Within r2SCAN+rVV10 and r2SCAN, tetragonal K₅Te₃ (space group I4/m, #87) is found to have a wavenumber of the most intense infrared band of 94 1/cm, an integrated IR intensity (strongest peak) of 148 km/mol, a total IR intensity of 641 km/mol and a highest infrared-active longitudinal optical mode frequency of 159 1/cm.
Within DFT-r2SCAN, huntite-type YSc₃(BO₃)₄ is found to have a wavenumber of the most intense infrared band of 1243 1/cm, an integrated IR intensity (strongest peak) of 10613 km/mol, a total IR intensity of 21634 km/mol and a highest infrared-active longitudinal optical mode frequency of 1420 1/cm.
triclinic SrFe₂(P₂O₇)₂ (space group P1̄, #2) was studied in r2SCAN+U and HSE06, where its wavenumber of the most intense infrared band equals 993 1/cm, its integrated IR intensity (strongest peak) equals 3329 km/mol, its total IR intensity equals 19659 km/mol and its highest infrared-active longitudinal optical mode frequency equals 1276 1/cm.
orthorhombic copper(I) gallium oxide (space group Pna2₁, #33) was studied in DFT-r2SCAN, where its wavenumber of the most intense infrared band equals 500 1/cm, its integrated IR intensity (strongest peak) equals 313 km/mol, its total IR intensity equals 1866 km/mol and its highest infrared-active longitudinal optical mode frequency equals 711 1/cm.
Within r2SCAN and HSE06, BaCu(SO4)2 (space group P-1) is found to have a wavenumber of the most intense infrared band of 1048 1/cm, an integrated IR intensity (strongest peak) of 2214 km/mol, a total IR intensity of 7487 km/mol and a highest infrared-active longitudinal optical mode frequency of 1233 1/cm.
Cs2RuCl6 (space group Fm-3m) was studied in r2SCAN+rVV10 and HSE06, where its wavenumber of the most intense infrared band equals 318 1/cm, its integrated IR intensity (strongest peak) equals 757 km/mol, its total IR intensity equals 926 km/mol and its highest infrared-active longitudinal optical mode frequency equals 342 1/cm.
Within r2SCAN+U and HSE06, triclinic Ca₂MnSbO₆ (space group P1̄, #2) is found to have a wavenumber of the most intense infrared band of 628 1/cm, an integrated IR intensity (strongest peak) of 1130 km/mol, a total IR intensity of 8510 km/mol and a highest infrared-active longitudinal optical mode frequency of 771 1/cm.
Within r2SCAN+U and HSE06, monoclinic CaNiP₄O₁₂ (space group C2/c, #15) is found to have a wavenumber of the most intense infrared band of 1280 1/cm, an integrated IR intensity (strongest peak) of 1633 km/mol, a total IR intensity of 12538 km/mol and a highest infrared-active longitudinal optical mode frequency of 1351 1/cm.
hexagonal BaSrAs₂ (space group P6̄2m, #189) was studied in r2SCAN+rVV10 and r2SCAN, where its wavenumber of the most intense infrared band equals 112 1/cm, its integrated IR intensity (strongest peak) equals 209 km/mol, its total IR intensity equals 626 km/mol and its highest infrared-active longitudinal optical mode frequency equals 183 1/cm.
C2H6SeSCl2 (space group P21) was studied in r2SCAN+rVV10 and r2SCAN, where its wavenumber of the most intense infrared band equals 199 1/cm, its integrated IR intensity (strongest peak) equals 288 km/mol, its total IR intensity equals 1402 km/mol and its highest infrared-active longitudinal optical mode frequency equals 3165 1/cm.
Within r2SCAN+rVV10 and r2SCAN, Ag2HgGeTe3S (space group Cm) is found to have a wavenumber of the most intense infrared band of 360 1/cm, an integrated IR intensity (strongest peak) of 513 km/mol, a total IR intensity of 1377 km/mol and a highest infrared-active longitudinal optical mode frequency of 375 1/cm.
B20 osmium monosilicide was studied in DFT-r2SCAN, where its wavenumber of the most intense infrared band equals 306 1/cm, its integrated IR intensity (strongest peak) equals 1248 km/mol, its total IR intensity equals 2180 km/mol and its highest infrared-active longitudinal optical mode frequency equals 506 1/cm.
Within r2SCAN+rVV10 and r2SCAN, rhombohedral HfZr₃S₈ (space group R3̄m, #166) is found to have a wavenumber of the most intense infrared band of 158 1/cm, an integrated IR intensity (strongest peak) of 8209 km/mol, a total IR intensity of 9355 km/mol and a highest infrared-active longitudinal optical mode frequency of 345 1/cm.
monoclinic yttrium(III) phosphate (space group P2₁/c, #14) was studied in DFT-r2SCAN, where its wavenumber of the most intense infrared band equals 1030 1/cm, its integrated IR intensity (strongest peak) equals 844 km/mol, its total IR intensity equals 4583 km/mol and its highest infrared-active longitudinal optical mode frequency equals 1188 1/cm.
Li2In2GeS6 (space group Cc) was studied in DFT-r2SCAN, where its wavenumber of the most intense infrared band equals 272 1/cm, its integrated IR intensity (strongest peak) equals 350 km/mol, its total IR intensity equals 3769 km/mol and its highest infrared-active longitudinal optical mode frequency equals 440 1/cm.
Rb2KNiF6 (space group I4/mmm) was studied in r2SCAN+U and HSE06, where its wavenumber of the most intense infrared band equals 478 1/cm, its integrated IR intensity (strongest peak) equals 724 km/mol, its total IR intensity equals 1594 km/mol and its highest infrared-active longitudinal optical mode frequency equals 672 1/cm.
Within r2SCAN+rVV10 and r2SCAN, hexagonal SrP (space group P6̄2m, #189) is found to have a wavenumber of the most intense infrared band of 215 1/cm, an integrated IR intensity (strongest peak) of 203 km/mol, a total IR intensity of 569 km/mol and a highest infrared-active longitudinal optical mode frequency of 276 1/cm.
Within DFT-r2SCAN, orthorhombic Ca₃SeS₂ (space group Immm, #71) is found to have a wavenumber of the most intense infrared band of 221 1/cm, an integrated IR intensity (strongest peak) of 765 km/mol, a total IR intensity of 2406 km/mol and a highest infrared-active longitudinal optical mode frequency of 329 1/cm.
triclinic BiCuW₂O₈ (space group P1̄, #2) was studied in DFT-r2SCAN, where its wavenumber of the most intense infrared band equals 732 1/cm, its integrated IR intensity (strongest peak) equals 3262 km/mol, its total IR intensity equals 14930 km/mol and its highest infrared-active longitudinal optical mode frequency equals 889 1/cm.
tetragonal BaSiAs₂ (space group I4̄2d, #122) was studied in r2SCAN+rVV10 and r2SCAN, where its wavenumber of the most intense infrared band equals 387 1/cm, its integrated IR intensity (strongest peak) equals 463 km/mol, its total IR intensity equals 1336 km/mol and its highest infrared-active longitudinal optical mode frequency equals 408 1/cm.
orthorhombic barium disulfide (space group Immm, #71) was studied in r2SCAN+rVV10 and r2SCAN, where its wavenumber of the most intense infrared band equals 156 1/cm, its integrated IR intensity (strongest peak) equals 217 km/mol, its total IR intensity equals 494 km/mol and its highest infrared-active longitudinal optical mode frequency equals 233 1/cm.
hexagonal gadolinium indate was studied in DFT-PBEsol, where its wavenumber of the most intense infrared band equals 268 1/cm, its integrated IR intensity (strongest peak) equals 1717 km/mol, its total IR intensity equals 3539 km/mol and its highest infrared-active longitudinal optical mode frequency equals 614 1/cm.
orthorhombic lead tetraborate (space group Pmn2₁, #31) was studied in DFT-r2SCAN, where its wavenumber of the most intense infrared band equals 719 1/cm, its integrated IR intensity (strongest peak) equals 1734 km/mol, its total IR intensity equals 13191 km/mol and its highest infrared-active longitudinal optical mode frequency equals 1333 1/cm.
monoclinic Sr₂CrSnO₆ (space group C2/m, #12) was studied in r2SCAN+U and HSE06, where its wavenumber of the most intense infrared band equals 242 1/cm, its integrated IR intensity (strongest peak) equals 1973 km/mol, its total IR intensity equals 12223 km/mol and its highest infrared-active longitudinal optical mode frequency equals 784 1/cm.
Within r2SCAN and HSE06, orthorhombic europium dihydride (space group Pnma, #62) is found to have a wavenumber of the most intense infrared band of 601 1/cm, an integrated IR intensity (strongest peak) of 1393 km/mol, a total IR intensity of 5412 km/mol and a highest infrared-active longitudinal optical mode frequency of 1129 1/cm.
Within DFT-r2SCAN, orthorhombic BaGeOF₄ (space group Pbcm, #57) is found to have a wavenumber of the most intense infrared band of 699 1/cm, an integrated IR intensity (strongest peak) of 358 km/mol, a total IR intensity of 2237 km/mol and a highest infrared-active longitudinal optical mode frequency of 852 1/cm.
monoclinic RbVBP₂O₈(OH) (space group P2₁/c, #14) was studied in r2SCAN+U and HSE06, where its wavenumber of the most intense infrared band equals 1012 1/cm, its integrated IR intensity (strongest peak) equals 1599 km/mol, its total IR intensity equals 12281 km/mol and its highest infrared-active longitudinal optical mode frequency equals 3773 1/cm.
Within r2SCAN+U and HSE06, monoclinic TlMnF₄ (space group C2/c, #15) is found to have a wavenumber of the most intense infrared band of 574 1/cm, an integrated IR intensity (strongest peak) of 616 km/mol, a total IR intensity of 1885 km/mol and a highest infrared-active longitudinal optical mode frequency of 674 1/cm.
pyrochlore terbium titanate was studied in DFT-r2SCAN, where its wavenumber of the most intense infrared band equals 165 1/cm, its integrated IR intensity (strongest peak) equals 4742 km/mol, its total IR intensity equals 19032 km/mol and its highest infrared-active longitudinal optical mode frequency equals 719 1/cm.
double perovskite Ca₂ScOsO₆ was studied in r2SCAN and HSE06, where its wavenumber of the most intense infrared band equals 551 1/cm, its integrated IR intensity (strongest peak) equals 1783 km/mol, its total IR intensity equals 12706 km/mol and its highest infrared-active longitudinal optical mode frequency equals 772 1/cm.
Within DFT-r2SCAN, trigonal Ca₃Ga₃SbSi₂O₁₄ (space group P321, #150) is found to have a wavenumber of the most intense infrared band of 878 1/cm, an integrated IR intensity (strongest peak) of 2162 km/mol, a total IR intensity of 14475 km/mol and a highest infrared-active longitudinal optical mode frequency of 1037 1/cm.
Within r2SCAN and HSE06, monoclinic Ag₂PtF₈ (space group C2/m, #12) is found to have a wavenumber of the most intense infrared band of 565 1/cm, an integrated IR intensity (strongest peak) of 600 km/mol, a total IR intensity of 2261 km/mol and a highest infrared-active longitudinal optical mode frequency of 613 1/cm.